Simulation summary

B1 CaS, at 2 gigapascals; GW (G0W0@LDA); theoretical smallest direct gap: 5.011 eV [lab value: CaS (NaCl type, Fm-3m) at ambient pressure: smallest direct gap 5.34 eV (single crystal, 2 K, direct gap at X point)]
Pb$_2$GeGa$_5$ (P3m1); r2SCAN; ρ$_{calc}$: 6.923 g/cc; average nearest-neighbor distance ⟨d$_{NN}$⟩: 2.628 Å; lattice constant a: 4.083 Å; lattice parameter c: 13.88 Å; average distance from the Pb site to its first coordination shell: 3.206 Å
Pb$_2$HfSnO$_6$ (Pmm2); PBEsol; average volume per atom: 13.9 Å³ per atom
GeSb$_2$Se$_4$ (I$\bar{4}$m2); AM05; average volume per atom: 25.5 Å³ per atom